DFT results

Crystal, Symmetry, Method, Remark, "E_mix (ref. NaF and NaBr, both Fm-3m) [meV per atom]"
Na4Br3F, "Pm-3m, No. 221", PBEsol+D3(BJ), doubtful: the cell and its end members may not have kept one structure, 135.3